Calculated properties

RPA@r2SCAN run on hexagonal Au2Ti (space group P6/mmm) (remark: doubtful: it includes the strain energy of another functional's geometry) finished: enthalpy of formation = -0.27 eV atom⁻¹
HSE06 hybrid DFT run on tetragonal CrMoTi2 (space group P4/mmm) (remark: doubtful: it includes the strain energy of another functional's geometry) finished: enthalpy of formation = 0.04 eV atom⁻¹
MS-PBEl run on cubic MoNi7 (space group Fm-3m) finished: magnetization M = 0.26 μB per atom
r2SCAN meta-GGA run on rhombohedral AlMnSSb (space group R3m) (remark: not the ground state) finished: largest single-site spin moment (m_max) = 4.449 Bohr magnetons
HSE06 hybrid DFT run on orthorhombic Ag2Li2S4Ti (space group Aem2) finished: calculated electronic band gap = 2.56 eV
MS2 run on TaNiPt (space group C2/m), at 1.5 GPa (remark: doubtful: the average over energy may be far from the value at the Fermi level itself, and can even change the other way) finished: average DOS within approximately ±0.4 eV of the Fermi level = 0.458 states/eV per atom
r2SCAN meta-GGA run on orthorhombic Co3Ni2Ti (space group Amm2) (remark: doubtful) finished: average DOS within approximately ±0.2 eV of the Fermi level = 0.843 states/eV per atom, spin polarisation in the vicinity of the Fermi level = -44.28 %, largest single-site spin moment (m_max) = 1.818 Bohr magnetons
r2SCAN meta-GGA run on LaRuOsSi2 (space group I-4m2) finished: compression modulus = 132 GPa